Calculated properties

G₀W₀@r2SCAN (with r2SCAN's spin-orbit coupling added) predicts that BeCdSi$_2$P$_4$ [I$\bar{4}$] has a computed G0W0+SOC direct band gap of 2.23 eV and a computed energy difference between the lowest direct and fundamental quasiparticle gaps (G₀W₀ including spin–orbit coupling) of 0.00 eV.
Experimentally, Bi (R-3m) has a work function of 4.4 eV (average over several experimental determinations). r2SCAN gives the (01-12) surface of rhombohedral Bi [R-3m] an E$_{vac}$ − E$_F$ of 4.07 eV.
r2SCAN gives the calcium rhodium germanide Ca$_2$Rh$_3$Ge$_5$ [Ibam] a theoretical density of 6.97 g/cm^3, an energy relative to the most stable decomposition products of 29 meV atom⁻¹, a cohesive energy (E$_{coh}$) of 4.69 eV atom⁻¹ and an electronic density of states at the Fermi level N(E$_F$) of 0.41 per eV per atom.
r2SCAN+rVV10 predicts that the lead ruthenium telluride Pb$_{15}$RuTe$_{24}$ [P1] has an atomic volume of 33.3 Å³ per atom.